Computed values

With r2SCAN meta-GGA, we obtain for Ca5Ga6 in Cmmm an imaginary part of the dielectric constant due to interband transitions at 3 eV of 9.7 and an imaginary part of the dielectric constant due to interband transitions at 5 eV of 5.9. With r2SCAN meta-GGA, we obtain for tetragonal La2Pd5Sn2 in P4/mmm, No. 123 an imaginary part of the dielectric constant due to interband transitions at 0.5 eV of 26, an imaginary part of the dielectric constant due to interband transitions at 0.75 eV of 16, an imaginary part of the dielectric constant due to interband transitions at 1 eV of 19, an imaginary part of the dielectric constant due to interband transitions at 1.25 eV of 39, an imaginary part of the dielectric constant due to interband transitions at 1.5 eV of 22 and an imaginary part of the dielectric constant due to interband transitions at 2 eV of 17. Calculations on orthorhombic Sr3Mg4In4 in Immm, No. 71 with r2SCAN meta-GGA yield an imaginary part of the dielectric constant due to interband transitions at 0.5 eV of 47, an imaginary part of the dielectric constant due to interband transitions at 0.75 eV of 28, an imaginary part of the dielectric constant due to interband transitions at 1 eV of 20, an imaginary part of the dielectric constant due to interband transitions at 1.25 eV of 13, an imaginary part of the dielectric constant due to interband transitions at 1.5 eV of 20 and an imaginary part of the dielectric constant due to interband transitions at 2 eV of 29. With r2SCAN meta-GGA, we obtain for orthorhombic Sc6PdPt5 in Cmmm, No. 65 an imaginary part of the dielectric constant due to interband transitions at 3 eV of 2.9 and an imaginary part of the dielectric constant due to interband transitions at 5 eV of 20. With r2SCAN meta-GGA, we obtain for Sc3ZrN3 in I-43m an imaginary part of the dielectric constant due to interband transitions at 3 eV of 5.1 and an imaginary part of the dielectric constant due to interband transitions at 5 eV of 4.8. Calculations on monoclinic La3Pt8Ge3 in C2/m, No. 12 with r2SCAN meta-GGA yield an imaginary part of the dielectric constant due to interband transitions at 3 eV of 14 and an imaginary part of the dielectric constant due to interband transitions at 5 eV of 8.2. With r2SCAN meta-GGA, we obtain for PdPtCuGa in F-43m an imaginary part of the dielectric constant due to interband transitions at 3 eV of 8.3 and an imaginary part of the dielectric constant due to interband transitions at 5 eV of 6.6. With r2SCAN meta-GGA, we obtain for tetragonal Sc2Rh5InB2 in P4/mbm, No. 127 an imaginary part of the dielectric constant due to interband transitions at 0.5 eV of 40, an imaginary part of the dielectric constant due to interband transitions at 0.75 eV of 46, an imaginary part of the dielectric constant due to interband transitions at 1 eV of 33, an imaginary part of the dielectric constant due to interband transitions at 1.25 eV of 26, an imaginary part of the dielectric constant due to interband transitions at 1.5 eV of 24 and an imaginary part of the dielectric constant due to interband transitions at 2 eV of 20. With r2SCAN meta-GGA, we obtain for orthorhombic Sr4Au3Ge in Pmm2, No. 25 an imaginary part of the dielectric constant due to interband transitions at 0.5 eV of 36, an imaginary part of the dielectric constant due to interband transitions at 0.75 eV of 34, an imaginary part of the dielectric constant due to interband transitions at 1 eV of 26, an imaginary part of the dielectric constant due to interband transitions at 1.25 eV of 18, an imaginary part of the dielectric constant due to interband transitions at 1.5 eV of 14 and an imaginary part of the dielectric constant due to interband transitions at 2 eV of 9.9. With r2SCAN meta-GGA, we obtain for PdGa2 in Fm-3m an imaginary part of the dielectric constant due to interband transitions at 0.5 eV of 30, an imaginary part of the dielectric constant due to interband transitions at 0.75 eV of 23, an imaginary part of the dielectric constant due to interband transitions at 1 eV of 22, an imaginary part of the dielectric constant due to interband transitions at 1.25 eV of 13, an imaginary part of the dielectric constant due to interband transitions at 1.5 eV of 8.1 and an imaginary part of the dielectric constant due to interband transitions at 2 eV of 6.5. Calculations on hexagonal Hf6ZrTi2 in P6/mmm, No. 191 with r2SCAN meta-GGA yield an imaginary part of the dielectric constant due to interband transitions at 3 eV of 16 and an imaginary part of the dielectric constant due to interband transitions at 5 eV of 7.9. Calculations on SrPd4P2 in P42/mnm with r2SCAN meta-GGA yield an imaginary part of the dielectric constant due to interband transitions at 3 eV of 8.9 and an imaginary part of the dielectric constant due to interband transitions at 5 eV of 5.9. Calculations on tetragonal Nb2WCo9 in P4/mmm, No. 123 with r2SCAN meta-GGA yield an imaginary part of the dielectric constant due to interband transitions at 0.5 eV of 24, an imaginary part of the dielectric constant due to interband transitions at 0.75 eV of 24, an imaginary part of the dielectric constant due to interband transitions at 1 eV of 28, an imaginary part of the dielectric constant due to interband transitions at 1.25 eV of 39, an imaginary part of the dielectric constant due to interband transitions at 1.5 eV of 48 and an imaginary part of the dielectric constant due to interband transitions at 2 eV of 53. With r2SCAN meta-GGA, we obtain for Sr2PdAu4Sn3 in P-4m2 an imaginary part of the dielectric constant due to interband transitions at 0.5 eV of 62, an imaginary part of the dielectric constant due to interband transitions at 0.75 eV of 36, an imaginary part of the dielectric constant due to interband transitions at 1 eV of 24, an imaginary part of the dielectric constant due to interband transitions at 1.25 eV of 16, an imaginary part of the dielectric constant due to interband transitions at 1.5 eV of 16 and an imaginary part of the dielectric constant due to interband transitions at 2 eV of 16. Calculations on tetragonal Sc2NiPd in P4/mmm, No. 123 with r2SCAN meta-GGA yield an imaginary part of the dielectric constant due to interband transitions at 3 eV of 7.8 and an imaginary part of the dielectric constant due to interband transitions at 5 eV of 12. With r2SCAN meta-GGA, we obtain for orthorhombic Sc2PdSi in Amm2, No. 38 an imaginary part of the dielectric constant due to interband transitions at 0.5 eV of 23, an imaginary part of the dielectric constant due to interband transitions at 0.75 eV of 32, an imaginary part of the dielectric constant due to interband transitions at 1 eV of 40, an imaginary part of the dielectric constant due to interband transitions at 1.25 eV of 29, an imaginary part of the dielectric constant due to interband transitions at 1.5 eV of 21 and an imaginary part of the dielectric constant due to interband transitions at 2 eV of 17. With r2SCAN meta-GGA, we obtain for tetragonal LaNi2GeAs in P4/nmm, No. 129 an imaginary part of the dielectric constant due to interband transitions at 0.5 eV of 44, an imaginary part of the dielectric constant due to interband transitions at 0.75 eV of 33, an imaginary part of the dielectric constant due to interband transitions at 1 eV of 22, an imaginary part of the dielectric constant due to interband transitions at 1.25 eV of 16, an imaginary part of the dielectric constant due to interband transitions at 1.5 eV of 14 and an imaginary part of the dielectric constant due to interband transitions at 2 eV of 13. With r2SCAN meta-GGA, we obtain for monoclinic La3Mg3Ni2 in C2/m, No. 12 an imaginary part of the dielectric constant due to interband transitions at 0.5 eV of 66, an imaginary part of the dielectric constant due to interband transitions at 0.75 eV of 47, an imaginary part of the dielectric constant due to interband transitions at 1 eV of 41, an imaginary part of the dielectric constant due to interband transitions at 1.25 eV of 26, an imaginary part of the dielectric constant due to interband transitions at 1.5 eV of 21 and an imaginary part of the dielectric constant due to interband transitions at 2 eV of 18. With r2SCAN meta-GGA, we obtain for tetragonal MnCoAl2 in P4/mmm, No. 123 an imaginary part of the dielectric constant due to interband transitions at 3 eV of 12 and an imaginary part of the dielectric constant due to interband transitions at 5 eV of 8.6. Calculations on trigonal Y2MgPd3 in P-3m1, No. 164 with r2SCAN meta-GGA yield an imaginary part of the dielectric constant due to interband transitions at 3 eV of 5.4 and an imaginary part of the dielectric constant due to interband transitions at 5 eV of 7.0. With r2SCAN meta-GGA, we obtain for orthorhombic Mg3AlSn2 in Cmmm, No. 65 an imaginary part of the dielectric constant due to interband transitions at 3 eV of 15 and an imaginary part of the dielectric constant due to interband transitions at 5 eV of 2.2. Calculations on orthorhombic Pt2NbGe in Pmma, No. 51 with r2SCAN meta-GGA yield an imaginary part of the dielectric constant due to interband transitions at 3 eV of 20 and an imaginary part of the dielectric constant due to interband transitions at 5 eV of 14. Calculations on TaCoAu in I4mm with r2SCAN meta-GGA yield an imaginary part of the dielectric constant due to interband transitions at 3 eV of 26 and an imaginary part of the dielectric constant due to interband transitions at 5 eV of 11. With r2SCAN meta-GGA, we obtain for tetragonal CaSn in I4/mmm, No. 139 an imaginary part of the dielectric constant due to interband transitions at 0.5 eV of 17, an imaginary part of the dielectric constant due to interband transitions at 0.75 eV of 17, an imaginary part of the dielectric constant due to interband transitions at 1 eV of 24, an imaginary part of the dielectric constant due to interband transitions at 1.25 eV of 19, an imaginary part of the dielectric constant due to interband transitions at 1.5 eV of 17 and an imaginary part of the dielectric constant due to interband transitions at 2 eV of 15.